Computed values

Q: What does HSE06 hybrid DFT give for the F–As complex (F_N–As_N) in GaN (charge +1, spin 1/2, about C1 symmetry, nucleus: Ga with 3 N at 1.92 to 1.94 Å, 2.9 Å from the atom with the most spin) (remark: this charge is never the stable one; the isotropic part lacks core polarization)?
A: The gallium-69 hyperfine parameter along the principal axis of weakest coupling is 292 MHz, the gallium-69 hyperfine parameter along the principal axis of second-strongest coupling is 295 MHz and the largest-magnitude principal value of the ⁶⁹Ga hyperfine tensor is 417 MHz.